When the reaction NiCp(NO)* → Ni(NO)* + (Cp)* on Ni-terminated δ-Ni2Si(100) (axes b < a < c) precovered with 13.4 Si per nm² (slab area 1.05 × 10⁻¹⁴ cm² per cell) is calculated with rev-vdW-DF2 (remark: the barrier may be too high, as the path starts above the reactants' lowest state; the surface itself rearranges; DFT didn't follow the whole path), the transition-state Ni–C bond length for the bond being broken is 2.07 Å, the ν‡ (magnitude of the imaginary frequency, fixed slab) is 61 cm-1, the net charge on the adsorbate at the saddle point (Bader partitioning) is -1.86 e and the zero-point energy correction to the forward activation energy is -0.09 eV.